DFT results

Within r2SCAN+rVV10, AgPt (P4/mmm) (remark: doubtful: it includes the strain energy of another functional's geometry) is found to have an energy of mixing from Pt and Ag in the Fm-3m structure of 24.35 meV/atom.